Simulation summary

LDA run on (010) Sc6PAs5 surface (No. 12), 5.7 Å thick finished: work function = 4.4 eV
HSE run on ordered Ca2Cu4Si0.5Ge0.5As3 (No. 121) finished: theoretical band gap = 0.0 eV
r²SCAN+D3(BJ) run on TaPtSe3Te (No. 8), freestanding sheet, 3-layer slab finished: density of states within about 0.2 eV of the Fermi level = 0.557 states/eV per atom
HSE run on HfZr2N3 (No. 187), V_Zr[0] (site 3 of 3), relative to the pure elements, supercell of 48 atoms (remark: doubtful: it includes the strain energy of another functional's geometry) finished: formation energy = 4.4 eV
r²SCAN run on Sr3IrN3 (P63/m) finished: lattice constant a = 7.685 Å, lattice constant c = 5.297 Å, density = 6.094 g/cm³, mean distance to the nearest neighbour = 2.215 Å, shortest distance between two atoms = 1.890 Å
r²SCAN+D3(BJ) run on LaTlI, Ra_La in a sheet, 1 of 8 replaced (remark: doubtful: the moment doesn't fit the electron count, so bands are partly filled on this k-mesh) finished: net spin moment of the cell = 0.508 μB, largest spin moment on one atom = 0.029 μB
r²SCAN run on Nb5Au (No. 2) finished: bulk modulus = 184 GPa
HSE run on Ni2Cu (No. 15) finished: density of states within about 0.2 eV of the Fermi level = 0.316 states/eV per atom, spin polarisation near the Fermi level = -26.46 %, largest spin moment on one atom = 0.911 μB
GGA-PBEsol run on Ir2NiGe4 (No. 12) finished: lowest optical phonon at the zone centre (negative if imaginary) = 94.87 cm⁻¹
GGA-PBEsol run on Au6Ag2In (No. 12) finished: formation energy = -0.1 eV per atom
r²SCAN+rVV10 run on (110) TiMnIrZn surface (No. 216), 4.2 Å thick (remark: doubtful) finished: theoretical band gap = 0.0 eV
HSE run on UWC2 (Pnma), (010) surface, 8.0 Å film finished: density of states within about 0.2 eV of the Fermi level = 0.544 states/eV per atom